Calculated properties

At the LDA level, an atomically thin sheet of ThBrCl (space group P21/m) (1 layer) shows a near-Fermi-level density of states (DOS, window half-width ≈ 0.2 eV) of 0.487 states/eV per atom.